{"compound": "Sc2CuLiSe4", "space_group": "No. 121", "method": "DFT (PBEsol)", "remark": "without LO-TO splitting", "highest zone-center phonon frequency [cm⁻¹]": 324}
{"compound": "Pt5Rh", "space_group": "No. 12", "method": "r2SCAN meta-GGA", "remark": "without LO-TO splitting", "highest zone-center phonon frequency [cm⁻¹]": 207}
{"compound": "SnPb3S2Se2", "space_group": "No. 65", "system": "at 2 gigapascals", "method": "HISS+SOC", "volume [Å³ per atom]": 26}
{"compound": "Al7Ru", "space_group": "No. 123", "method": "HSE06 hybrid DFT", "formation energy [eV per atom]": -0.2}